{"formula": "NiAs-type NiTe", "xc": "PBE", "remark": "doubtful", "E_form [eV per atom]": -0.14, "experiment": "formation enthalpy -38 kJ/mol, or -0.197 eV/atom (298 K)"}
{"formula": "GaPt₇", "sg": "Fm-3m, no. 225", "xc": "r2SCAN", "remark": "doubtful: it includes the strain energy of another functional's geometry", "E_form [eV per atom]": -0.22}
{"formula": "AsNbO₅", "sg": "Cc, no. 9", "xc": "optB88-vdW", "remark": "doubtful: it includes the strain energy of another functional's geometry", "E_form [eV per atom]": -2.03}
{"formula": "Cd₆SSeTe₄", "sg": "P3, no. 143", "xc": "TPSS", "remark": "doubtful: it includes the strain energy of another functional's geometry", "E_form [eV per atom]": -0.45}
{"formula": "Al₃Ga₃N₄Sb₂", "sg": "Cm, no. 8", "xc": "PBEsol", "E_form [eV per atom]": -0.47}
{"formula": "BaMgO₆SrTe", "sg": "F-43m, no. 216", "xc": "PBEsol", "E_form [eV per atom]": -2.43}
{"formula": "Al₂GaMn₂Si", "sg": "P4mm, no. 99", "xc": "PET-OMat-S (machine-learned potential)", "E_form [eV per atom]": -0.25}
{"formula": "InVC2", "sg": "P3m1", "case": "P3m1 order with 40% unlike pairs", "xc": "SevenNet-l3i5 (machine-learned potential)", "remark": "doubtful: a label or description may not fit the structure that was computed", "E_form [eV per atom]": 0.64}
{"formula": "CdO₆Sn₂Zn", "sg": "R3, no. 146", "xc": "PBE", "E_form [eV per atom]": -1.34}
{"formula": "Cr₆IrN₂Ru", "sg": "P4/mmm, no. 123", "xc": "PBE", "E_form [eV per atom]": -0.23}
{"formula": "AuGaOS", "sg": "P3m1, no. 156", "xc": "PBE", "E_form [eV per atom]": -0.35}
{"formula": "TaWO4", "sg": "Cmmm", "xc": "LDA", "remark": "doubtful: it includes the strain energy of another functional's geometry", "E_form [eV per atom]": -2.58}
{"formula": "CdSSeZn", "sg": "R3m, no. 160", "xc": "PBEsol", "E_form [eV per atom]": -0.62}
{"formula": "Ag₃BrS", "sg": "R3, no. 146", "xc": "r2SCAN", "E_form [eV per atom]": -0.28}
{"formula": "GaHgTe₂", "sg": "P-6m2, no. 187", "xc": "PBE+D3", "remark": "doubtful: it includes the strain energy of another functional's geometry", "E_form [eV per atom]": -0.08}
{"formula": "Ca3LaGe8", "sg": "P-4m2", "xc": "r2SCAN", "E_form [eV per atom]": -0.53}